DFT results

At the WC level, the (101) surface of La4PdNi (P4/mcc) (9.5 Å film) shows a density of states within about 0.2 eV of the Fermi energy of 1.262 states/eV per atom. According to PBEsol, MoSi3C4 (Fmm2) has a density of states within about 0.4 eV of the Fermi energy of 0.393 states/eV per atom, a near-EF spin polarization of 16.18 % and a largest local spin magnetic moment μ_spin of 1.060 μB. According to HSE12s, the neutral point defect Vac_Ti (next to 4 Co, 4 Ru, 1 Ta and 5 Ti) in intermetallic Ti3Ta2Ru4Co (P4mm) (40-atom supercell) has a density of states within about 0.4 eV of the Fermi energy of 0.515 states/eV per atom. At the LDA level, Zr4AsSe2S3 (C2/m) shows a calculated band gap Eg of 0.0 eV. At the PBEsol level, calcium magnesium copper silicide (Ca2MgCu4Si3) (P-4m2) shows a density of states within about 0.4 eV of the Fermi energy of 0.390 states/eV per atom. At the r²SCAN+rVV10+SOC level, the (001) surface of intermetallic V2Mo5 (C2/m) (20.4 Å thick film) shows a work function of 3.8 eV. At the HISS level, intermetallic RhAuGa3 (C2/m) shows a density of states within about 0.2 eV of the Fermi energy of 0.256 states/eV per atom. At the PBEsol level, AlBN2 (R3m) shows a volume per atom of 8 Å3/atom. According to GLLB-SC, the (001) surface of tin fluoride (SnF3) (Fm-3m) (4.3 Å thick film) has a calculated band gap Eg of 6.1 eV. At the HSE06 level, the (0001) surface of copper silicide (Cu3Si) (P6_3/mmc) (8.1 Å thick film) shows a density of states within about 0.2 eV of the Fermi energy of 0.197 states/eV per atom. At the r²SCAN level, the point defect Cr_Fe in iron aluminum germanide (Fe2AlGe) (Fm-3m) (substitution level 1/16) (remark: doubtful: the cells may be in different spin or electronic states, so their differences needn't come from the stated change) shows a ΔE_sub of -0.3 eV. According to r²SCAN, a (110) film of MgSc3Pd2 (about 12 Å thick) has a density of states within about 0.2 eV of the Fermi energy of 0.826 states/eV per atom. At the LDA level, the (100) surface of lanthanum ruthenium iridium boride (LaRuIrB2) (I-4m2) (3.9 Å thick film) shows a density of states within about 0.2 eV of the Fermi energy of 0.683 states/eV per atom. At the PBEsol level, Bi substituting for Si in TiSi2 (P3212) (1 in 18) shows a density of states within about 0.4 eV of the Fermi energy of 0.397 states/eV per atom. At the PBEsol+DMFT level, the (110) surface of intermetallic MgVCo2 (P4/mmm) (6.1 Å thick film) shows a largest long-lived d-shell local moment in the paramagnetic state of 0.455 μB, a largest instantaneous d-shell moment m_inst of 2.012 μB and a quasiparticle mass enhancement 1/Z of 1.569. At the PBEsol level, the (100) surface of titanium molybdenum carbide (Ti4MoC4) (I4/m) (13.5 Å thick film) shows a work function of 3.9 eV. According to PBEsol, the neutral point defect Vac_N (site 3 of 3) in CuFeK2C6N6 (P-1) (vs. pure elements, 32 atoms/cell) has an energy of formation of 3.3 eV. According to AM05, a neutral Au-on-Zn antisite in Ba4Au3Zn (Pmm2) (32-atom cell, from the pure elements) (remark: doubtful: it includes the strain energy of another functional's geometry) has an energy of formation of -1.0 eV. At the TASK level, the (010) surface of Cs2NH5 (Cm) (4.4 Å thick film) shows an E_vac − E_VBM of 3.1 eV. At the LDA level, the point defect Zn_In (4-fold site) in Ga2In2N3As (R3m) (substitution level 1/8) shows a density of states within about 0.4 eV of the Fermi energy of 0.068 states/eV per atom. At the r²SCAN level, In substituting for Ti in TiO2-II (Pbcn) (1 in 16) shows a lattice constant a of 4.567 Å, a lattice parameter b of 5.548 Å, a lattice constant c of 4.931 Å, an average of the 6 shortest interatomic distances from the doping site of 2.125 Å and a volume change per atom of 1.885 %. At the PBEsol level, the (11-20) surface of VB3 (R-3m) (5.8 Å film) shows a surface energy γ of 3.5 J/m^2. At the HSE06 level, the (100) surface of NiBi (Cmcm) (5.5 Å film) shows a calculated band gap Eg of 0.0 eV. Measurements on bulk NiBi (B8_1, P63/mmc) find a band gap of 0 eV (a metal, no gap). At the PBEsol level, the (001) surface of hafnium vanadium oxide (HfVO4) (P2_1/c) (4.9 Å thick film) shows a work function of 5.2 eV. At the r²SCAN level, MgCe (Pm-3m) (remark: doubtful) shows a near-EF spin polarization of 69.39 % and a largest local spin magnetic moment μ_spin of 0.939 μB. Measurements on MgCe (Pm-3m) find an ordered moment of 1.85 μB (CsCl type, for Ce, 4.2 K). At the HSE06 level, the neutral point defect Vac_Sr in strontium copper silicide (SrCuSi3) (I4mm) (25-atom supercell) shows a density of states within about 0.4 eV of the Fermi energy of 0.241 states/eV per atom. At the PET-OMAD-S (machine-learned potential) level, the point defect Cu_Si in B20 NiSi (P2_13) (substitution level 1/16) shows a ΔE_sub of -0.9 eV. At the MACE-MPA-0 (machine-learned potential) level, calcium lanthanum oxide (CaLaO4) (Cm) shows a lowest Γ-point phonon frequency excluding acoustic modes (imaginary reported as negative) of 109.4 cm-1. At the HSE06 level, the point defect Y_Sc (next to 4 Ga, 3 Pd and 1 Rh) in intermetallic Sc4RhPdGa2 (R-3m) (substitution level 1/16) shows a density of states within about 0.4 eV of the Fermi energy of 0.470 states/eV per atom. According to HSE06, the (100) surface of TiSi (Cmmm) (5.4 Å film) has a density of states within about 0.2 eV of the Fermi energy of 0.423 states/eV per atom. According to HSE12s, the (11-20) surface of SrHSBr (P6_3mc) (9.3 Å thick film) has an E_vac − E_VBM of 6.8 eV. According to r²SCAN, the (10-10) surface of titanium cobalt selenide (Ti6CoSe2) (P-62m) (11.9 Å thick film) has a mean nearest-neighbour distance of 2.513 Å, a film thickness t from the outermost nuclear positions of 10.37 Å and a min. internuclear distance of 2.307 Å.